Within transition-state theory on r²SCAN+rVV10 (no better than guessing on published processes), the initial uptake of MoCl5 after the inhibitor butanal (100 Pa; a layer with a one-molecule gap in each cell wherever it stays) on bare Mo(110) versus β-Si3N4(0001) with 6.0 OH and 6.0 NH per nm² (precursor at 10 Pa) (remark: this method missed its lab check on sticking probabilities; first steps on ideal surfaces, not a film's selectivity; the limits are for a further step that takes 1 s or no time; the slab has a lower form; this approach missed its lab check on selectivity; uptake on Mo(110) is rough; uptake on hydroxylated Si3N4 may be too high) is found to have a lower limit of the base-10 logarithm of the rate of uptake on Mo(110) relative to that on hydroxylated Si3N4 at 250 °C of 0.0, a lower limit of the base-10 logarithm of the rate of uptake on Mo(110) relative to that on hydroxylated Si3N4 at 550 °C of 3.2, an upper limit of lg of the ratio of uptake rates, Mo(110) over hydroxylated Si3N4, at 250 °C of 4.8 and an upper limit of lg of the ratio of uptake rates, Mo(110) over hydroxylated Si3N4, at 550 °C of 4.7. A full inhibitor layer of (diethylamino)trimethylsilane (bound by SiMe3(NEt2) → SiC7H18N* + ½ H2) on pristine Ru(0001) (supercell area 1.57 nm², surface density 1.9 molecules per nm²) was studied in rev-vdW-DF2//r²SCAN+rVV10 (remark: r2SCAN+rVV10 missed its lab check on layers' densities and losses), where its total reaction energy of the layer divided by its number of molecules equals -0.97 eV and its reaction energy of putting back the most weakly held molecule equals -0.88 eV. Within r²SCAN+rVV10, the reaction O-[C4H12NSi]* + MoCl5 → O-MoCl4* + [C4H12NSi]Cl* at a full inhibitor layer of bis(dimethylamino)dimethylsilane (bound by SiMe2(NMe2)2 + H* → SiC4H12N* + C2H7N; 2.0 per nm²) on amorphous TiO2 with 4.1 OH/nm² (in-plane cell area 1.46 nm²) (remark: one patch of a glass that a learned potential made) is found to have a Si–Cl distance between the reacting atoms in the transition state of 2.34 Å, a Mo–O distance between the reacting atoms in the transition state of 1.91 Å, a Si–O distance between the reacting atoms in the transition state of 1.89 Å and a Mo–Cl distance between the reacting atoms in the transition state of 2.48 Å. interstitial N at a Σ5 (310)[001] symmetric tilt grain boundary in C1-structured NiSi2 (A = 0.92 nm² per solute) was studied in GGA-PBEsol (remark: not checked against measurements; the fracture surfaces are metastable; the cut leaves faces that lie above the crystal's plain ones), where its Δ(2γ_int) per solute atom in the Rice-Wang model, solute at its most stable site on either fracture surface (negative = embrittling) equals -0.58 eV. rocksalt MgO with 8 Mg replaced by Ca in a supercell of 16 formula units (single SQS realization, relaxed to zero stress then held at constant strain, P1 symmetry, a ≤ b ≤ c in the pseudocubic frame, monodomain state at 0 K) was studied in GGA-PBEsol (remark: the same calculation in r2SCAN+rVV10 missed its lab check; r2SCAN+rVV10 misses the rise in permittivity seen in real (Be,Mg)O films), where its minimum principal static relative permittivity equals 20.8, its middle principal value of the diagonalised static permittivity tensor equals 22.5 and its largest principal component of the total (electronic + ionic) static dielectric tensor equals 29.9. A C atom (in C2H6Al; bonded to 3 H and Al) of reacted AlMe2Cl (split into C2H6Al (on Ru) and Cl (on Al and Ru)) on bare RuAl(110) (coverage 1.00 per nm²) was studied in r²SCAN+rVV10 (remark: other products may be lower), where its length of the C–H bond equals 1.09 Å, its length of the C–Al bond equals 1.95 Å and its vertical distance above the highest heavy atom of the adsorbate-free surface equals 3.8 Å. Within r²SCAN+rVV10, the reaction W(CO)5* → W(CO)4* + CO* (further dissociation; following W(CO)6 → W(CO)5* + CO*; the grafted W is bonded to four Rh of the surface) on bare Rh(111) surface (in-plane supercell area 0.99 nm²) (remark: not checked against measurements; r2SCAN+rVV10's magnetism here may be an artefact; the reference surface isn't in its lowest form) is found to have a reaction energy (ΔE_rxn) of -0.73 eV. Cr3Si-type AlMo3 (geometry optimized at the r²SCAN level) was studied in r²SCAN + Boltzmann transport with a constant mean free path (remark: this method missed its lab check; the mean Hall coefficient's sign depends on the scattering that is assumed), where its ordinary R_H at 295 K (low-field limit, negative if electron-like) equals -1.80 ×10⁻¹⁰ m³/C. Ti-O bond breaking by HCl(aq) in TiO2 modeled as a Ti(OH)3-OTi(OH)3 cluster (with 3 extra waters treated explicitly, 1 mol L⁻¹ preassembled etchant, metal first coordinates the incoming group) was studied in r²SCAN-D4/SMD//B3LYP-D4 (remark: this method missed its lab check; the change with temperature is unreliable; the metal has fewer neighbors than in many solids, so may react far more easily than its film; the metal may hold too few waters; ωB97M-V's barriers on metals are below measured ones; forms with a further bridge, which can be much lower, were left out), where its log10 of the Eyring rate constant per bond (s⁻¹) at 80 °C and 1 M preassociated etchant equals 5.1. Within HSE06-D3//r²SCAN+rVV10, AlCl3 on the fully Si–OH terminated Si(111) surface (undissociated, 0.87 molecules/nm²) (remark: not checked against measurements; an idealized termination; counts from the monomer, though the vapour can be largely dimers) is found to have an energy of adsorption, negative when adsorption is favorable of -1.99 eV. Within rev-vdW-DF2 with HSE06 band edges, the point defect Ni_Si in zinc-blende GeSi (atoms exchanged with reservoirs of the pure elements) (remark: not checked against measurements) is found to have a defect formation enthalpy with the Fermi energy at midgap of 1.23 eV and a thermodynamically stable charge state at E_F = E_VBM + E_g/2 of 0.00 e. Within ωB97X-D3(BJ), gaseous GeFI3⁺ (doublet, cation of: fluorotriiodogermane) is found to have a largest I–Ge–I bond angle of 120 deg.